Computed values

We ran PET-MAD-S 1.6 (machine-learned potential) on cadmium incorporated on the zinc sublattice in AgMgZn (P-6m2, no. 187) (1-in-12 replacement) and found that its energy of substitution is 0.20 eV.
When chromium incorporated on the iron sublattice (next to 3 Fe and 5 Si) in Fe2Si (P-3m1, no. 164) (1-in-24 replacement) is calculated with r2SCAN meta-GGA (remark: doubtful: it includes the strain energy of another functional's geometry), the energy of substitution is 0.45 eV.
We ran r²SCAN+rVV10 on chromium incorporated on the copper sublattice (site 2 of 2) in kesterite-type Cu2GeTe4Zn (1-in-8 replacement) (remark: doubtful: it includes the strain energy of another functional's geometry) and found that its energy of substitution is 0.44 eV.
When zirconium incorporated on the calcium sublattice in Al5CaRh (P4/mmm, no. 123) (1-in-4 replacement) is calculated with rVV10+SOC (remark: doubtful: it includes the strain energy of another functional's geometry), the energy of substitution is -1.33 eV.
We ran HSE06 hybrid DFT on Cl substituting for N in rock-salt HfN (Fm-3m) (1 in 27) (remark: doubtful) and found that its energy of substitution is 5.61 eV.
When sulfur incorporated on the oxygen sublattice (site 2 of 2) in AuLa2LiO2Te2 (P-4m2, no. 115) (1-in-8 replacement) is calculated with r2SCAN meta-GGA (remark: doubtful), the energy of substitution is 3.67 eV.
We ran SevenNet-l3i5 (machine-learned potential) on S substituting for O in Ca6Al2O (C2/m) (1 in 4) and found that its energy of substitution is 2.43 eV.
We ran HSE06 hybrid DFT on lead incorporated on the germanium sublattice in GeRh4TiZn2 (P4/mmm, no. 123) (1-in-4 replacement) and found that its energy of substitution is 1.77 eV.